## Ge3N4 (I-43d), neutral N vacancy (V(N)), 28-atom supercell
r²SCAN results
net spin magnetisation per cell: 1 Bohr magnetons
largest on-site spin moment: 0.129 Bohr magnetons

## scandium gallium oxide ScGaO3 (R32)
MACE-MPA-0 (machine-learned potential) results
isotropic shear modulus μ (Hill approximation): 76.42 GPa
E_VRH: 200.4 GPa
C11: 304.9 GPa
C12: 140.8 GPa
C13: 112.1 GPa
C33: 264.7 GPa

## sodium platinum hydride Na2PtH6 (Fm-3m), (110) surface, thickness t = 10.2 Å
r²SCAN results
z_max − z_min of the slab's atomic positions: 9.947 Å
minimum interatomic distance: 1.626 Å

## intermetallic PtCu4, (001)-cut slab, slab thickness ca. 13 Å, Miller indices {110} in the underlying cubic lattice, Ag substitution at the outermost Cu positions
PBE results
electron work function: 4.32 eV